Lu4Al3GaO12 [R3]
functional: PBE+D3(BJ)
remark: doubtful: it includes the strain energy of another functional's geometry
excess enthalpy over a mechanical mixture of R32 LuAlO3 and R32 LuGaO3: -0.304 meV atom⁻¹